Calculated properties

r²SCAN predicts that La3Ga2 (I4/mmm) (-1.5% biaxial strain in the (001) plane) (remark: without LO-TO splitting) has a highest-frequency Γ mode without LO–TO splitting of 130 cm⁻¹.